Computed values

1. bare Rh(111), surface Rh atom (bonded to 9 Rh, and to Si of the adsorbate; 0.1 Å above the adsorbate-free surface's top heavy atom) beside intact adsorbed SiH2, coverage 1.01 per nm²: PBEsol ΔSCF on r²SCAN+rVV10 geometries (remark: its lab check passed, but had no case like this; partly dissociated, with a bond stretched by over 18%; at best metastable, as a reacted form is lower) Rh 3d5/2 binding energy (referenced to the Fermi level, calibrated to one measured line) 306.93 eV, Rh 3d5/2 core-level shift with respect to the substrate line -0.28 eV